| Compound | Symmetry | Case | Functional | Remark | C_Q(⁹¹Zr) [MHz] |
|---|---|---|---|---|---|
| monoclinic ZrO2 | P21/c | Mn_Zr, charge -2, spin 5/2, about C1 symmetry, nucleus: Zr with 7 O at 1.97 to 2.33 Å, 3.85 Å from the atom with the most spin | DD-PBE0 on HSE06 geometries | not checked against measurements | -21.7 |